Hf₂NbTe₂ [I4/mmm], two-dimensional (2D) nanosheet, 2-layer stack | SCAN+rVV10 | work function Φ 4.03 eV
RhGe₄ [P3₁21] | r2SCAN+SOC | density of states within about 0.4 eV of the Fermi energy 0.239 states/eV per atom